- CoPtCuNi intermetallic [P4mm, No. 99], at the lattice parameters of CoPtPdNi: PBE c-axis Drude plasma frequency 4.850 eV, (ρλ)_avg over directions 7.768 10⁻¹⁶ Ω m², ρλ figure of merit for basal-plane transport 6.829 10⁻¹⁶ Ω m², ρλ along the c-axis 10.71 10⁻¹⁶ Ω m²
- Cd1 S6 Si2 Zn1 [R3, No. 146]: PBEsol (remark: doubtful) hole effective mass (harmonic mean over directions) 0.667 m_0
- Cl1 H2 Li1 O1 [Cmcm, No. 63]: PBEsol (remark: doubtful) hole effective mass (harmonic mean over directions) 1.341 m_0
- Nb2C [P-3m1], on the lattice of Sc2C: PBEsol calculated band gap 0.0 eV; vs observed: unstrained NbC0.5 (alloy, orthorhombic): band gap = 0 eV (a metal, no gap)
- B1 PbTe: PBEsol lattice parameter a 6.429 Å, volumetric mass density 8.367 g/cm3, average nearest-neighbor distance ⟨d_NN⟩ 3.215 Å, shortest center-to-vertex distance in the Pb coordination polyhedron 3.215 Å, distance from lead to the furthest atom in its first coordination sphere 3.215 Å; vs observed: a = 6.46 Å (cubic, 298 K), density = 8.1 g/cm³
- ordered Si0.5Ge0.5 [Imm2, No. 44], biaxial ε_∥ = +2%, (001) plane: Tersoff (force field) cell volume per atom 22 Å3/atom
- Cs4LiFeBr8 (cesium lithium iron bromide) [P4/mmm, No. 123], biaxial ε_∥ = +3%, (001) plane: PET-OMat-S (machine-learned potential) E_strain 3.395 meV atom⁻¹, mean in-plane stress σ_∥ (positive = tensile) 0.336 GPa
- NbW2ReTe8 (niobium tungsten rhenium telluride) [Pmm2, No. 25]: LDA (remark: doubtful: it includes the strain energy of another functional's geometry) ΔE_f -0.2 eV/atom
- InSe (indium selenide), nanosheet, biaxial strain ε_∥ = +3%: PBE lowest ω_opt(Γ) (< 0 if imaginary) 38.89 cm-1
- Br2 Lu1 O2 Sc1 [P4mm, No. 99]: PBE+D3(BJ) polycrystalline shear modulus in the Voigt-Reuss-Hill approximation 21.20 GPa, Hill Young's modulus E_H 54.48 GPa, C11 161.9 GPa, C12 41.91 GPa, C13 14.88 GPa
- ordered InSe0.25S0.75 [Pm, No. 6], sheared by +2.4% between the [001] and [010] axes: HSE03 calculated minimum direct energy gap 1.990 eV
- Cr2AgTe4 [Fd-3m], +1% biaxial strain in the (001) plane, other dimensions held: vdW-DF-cx net magnetization 0.8 μB per atom